Simulation summary

[DFT-HSE06] calcium magnesium silicide (CaMgSi) [P4/nmm]: lattice constant a = 4.378 Å, lattice constant c = 7.301 Å, density = 2.194 g/cm³, mean distance to the nearest neighbour = 2.873 Å, mean distance from Si to its 9 nearest neighbours = 2.997 Å
[DFT-r2SCAN] barium silver oxide Ba2AgO4 [Fmmm]: lattice constant a = 5.883 Å, lattice constant b = 5.887 Å, lattice constant c = 13.05 Å, density = 6.560 g/cm³, mean distance to the nearest neighbour = 2.222 Å, mean distance from Ag to its 6 nearest neighbours = 2.070 Å
[DFT-HSE06] MgZn3O4 [C2/m]: lattice constant a = 11.10 Å, lattice constant b = 6.515 Å, lattice constant c = 5.545 Å, density = 4.712 g/cm³, mean distance to the nearest neighbour = 1.951 Å, β of the conventional cell = 90.05 °
[DFT-r2SCAN] Ti5Ge [Cmmm]: lattice constant a = 3.941 Å, lattice constant b = 13.02 Å, lattice constant c = 3.845 Å, density = 5.252 g/cm³, mean distance to the nearest neighbour = 2.754 Å, shortest distance between two atoms = 2.753 Å
[DFT-r2SCAN] hafnium niobium nitride Hf5NbN6 [P-6m2]: lattice constant a = 3.112 Å, lattice constant c = 16.38 Å
[DFT-r2SCAN] niobium telluride Nb3Te4 [P63/m], Sc substitutional on Nb (ScNb), Sc doping level: 8.33%: lattice constant a = 10.88 Å, lattice constant c = 3.726 Å, mean distance from the doped site to its 8 nearest neighbours = 3.031 Å, change in volume per atom = 2.059 %
[DFT-r2SCAN] corundum-type vanadium sesquioxide, Li substitutional on vanadium (Li_V), 1 of 16 replaced: lattice constant a = 4.954 Å, lattice constant c = 13.94 Å, mean distance from the doped site to its 6 nearest neighbours = 2.135 Å, change in volume per atom = -1.263 %
[DFT-HSE06] Y2Te3 [Fddd]: lattice constant a = 8.752 Å, lattice constant b = 12.31 Å, lattice constant c = 26.11 Å, density = 5.295 g/cm³, mean distance to the nearest neighbour = 3.068 Å, shortest distance between two atoms = 3.066 Å
[DFT-r2SCAN] Zn2GeSiN4 [I-4], Bi substituting for Ge, 1 in 4: lattice constant a = 4.543 Å, lattice constant c = 8.707 Å, mean distance from the doped site to its 4 nearest neighbours = 2.183 Å, change in volume per atom = 4.148 %
[r²SCAN+D3(BJ)] In4Ga4SSe7 [Cm]: lattice constant a = 33.51 Å, lattice constant b = 3.867 Å, lattice constant c = 6.714 Å
[r²SCAN+rVV10] W3MoS5Te3 [P3m1], Se substitutional on Te (SeTe) (site 1 of 3), 1 of 9 replaced: lattice constant a = 3.284 Å, lattice constant c = 26.30 Å, mean distance from the doped site to its 3 nearest neighbours = 2.504 Å, change in volume per atom = -0.695 %
[DFT-r2SCAN] Sr3Pt7Zn2 intermetallic [C2/m], Ni substitutional on Zn (NiZn), 1 of 6 replaced: lattice constant a = 9.595 Å, lattice constant b = 5.540 Å, lattice constant c = 9.138 Å, mean distance from the doped site to its 6 nearest neighbours = 2.564 Å, change in volume per atom = -0.571 %
[DFT-r2SCAN] CsRbAuCl [R3m, No. 160], K on the Rb site, 1-in-7 replacement: lattice constant a = 4.861 Å, lattice constant c = 24.46 Å, mean distance from the doped site to its 6 nearest neighbours = 3.323 Å, change in volume per atom = -0.962 %
[DFT-r2SCAN] AuGeAs2 [I-42d]: lattice constant a = 5.841 Å, lattice constant c = 11.13 Å
[DFT-r2SCAN] MoAl4 intermetallic [Cm], Cd substitutional on Mo (CdMo) (10-fold site), 1 of 6 replaced: lattice constant a = 5.268 Å, lattice constant b = 17.89 Å, lattice constant c = 5.124 Å, mean distance from the doped site to its 10 nearest neighbours = 2.823 Å, change in volume per atom = 0.666 %
[DFT-r2SCAN] hafnium cobalt boride Hf2Co5B4 [Fmmm], Mn substitutional on Co (MnCo) (site 1 of 3), 1 of 15 replaced: lattice constant a = 4.843 Å, lattice constant b = 8.793 Å, lattice constant c = 10.63 Å, mean distance from the doped site to its 4 nearest neighbours = 1.945 Å, change in volume per atom = 0.503 %
[DFT-r2SCAN] MnNi2Al3 intermetallic [P4/mmm]: lattice constant a = 2.821 Å, lattice constant c = 9.365 Å
[DFT-r2SCAN] Ti3TaMo8 intermetallic [Immm], Fe substitutional on Mo (FeMo) (next to 4 Mo, 1 Ta and 3 Ti), 1 of 24 replaced: lattice constant a = 4.436 Å, lattice constant b = 8.875 Å, lattice constant c = 9.578 Å, mean distance from the doped site to its 8 nearest neighbours = 2.684 Å, change in volume per atom = -0.911 %
[DFT-r2SCAN] Ca2NiSn2 intermetallic [C2/m]: lattice constant a = 11.15 Å, lattice constant b = 4.547 Å, lattice constant c = 10.99 Å
[DFT-r2SCAN] In3Al2AsSb4 [I-4m2], S substitutional on As (SAs), 1 of 5 replaced: lattice constant a = 4.467 Å, lattice constant c = 31.38 Å, mean distance from the doped site to its 4 nearest neighbours = 2.580 Å, change in volume per atom = 0.155 %
[DFT-r2SCAN] barium calcium manganese telluride BaCaMnTe3 [Cmcm], Sb substitutional on Te (SbTe) (6-fold site), 1 of 18 replaced (remark: not the ground state): lattice constant a = 4.589 Å, lattice constant b = 15.16 Å, lattice constant c = 11.80 Å, mean distance from the doped site to its 6 nearest neighbours = 3.125 Å, change in volume per atom = -0.394 %
[DFT-r2SCAN] lanthanum cobalt palladium phosphide LaCoPdP2 [Cmme], In substitutional on Pd (InPd), 1 of 6 replaced: lattice constant a = 5.890 Å, lattice constant b = 5.895 Å, lattice constant c = 9.523 Å, mean distance from the doped site to its 4 nearest neighbours = 2.655 Å, change in volume per atom = 1.671 %
[DFT-r2SCAN] titanium cobalt germanide TiCoGe [P31m], Mo substitutional on Ge (MoGe) (next to 3 Co and 6 Ti), 1 of 9 replaced: lattice constant a = 6.140 Å, lattice constant c = 3.759 Å, mean distance from the doped site to its 9 nearest neighbours = 2.582 Å
[DFT-r2SCAN] Ca3MnN3 [Cmcm]: lattice constant a = 8.338 Å, lattice constant b = 10.19 Å, lattice constant c = 5.011 Å